Computed values

Formula  Case  Functional  Remark  E_vac − E_VBM [eV]
ordered SnS0.5Se0.5  atomically thin sheet  SCAN  doubtful  4.56
ordered WS1.5Se0.5  atomically thin sheet, +3% uniaxial strain along a shortest lattice vector  HSE06@PBE  doubtful  5.56
tin sulfide SnS2  atomically thin sheet  GGA-PBEsol  -  6.73
SnPtTe4  sheet  RPBE  -  4.68
ordered MoS0.5Se1.5  atomically thin sheet  HSE06@PBE  doubtful  5.39
MoS2  sheet, -0.8% uniaxial strain in its plane, at right angles to a shortest lattice vector  GGA-PBEsol  -  5.93
lead iodide PbI2  atomically thin sheet, -1% biaxial strain in its plane  PBE+D3(BJ)  -  6.33
ordered Sn0.5Ge0.5S2  atomically thin sheet, -2% uniaxial strain in its plane, at right angles to a shortest lattice vector  WC  -  6.83